Crystal; Symmetry; Case; Functional; Lowest ω_opt(Γ) (< 0 if imaginary) [cm^-1]
CdSeSnTe; No. 123; constrained to the SnGeSeTe lattice; DFT (PBEsol); -39.95